Crystal, Space group, Theory, CBM effective mass [mₑ]
monoclinic MnB2I8, C2/m, r2SCAN+U+rVV10, 1.20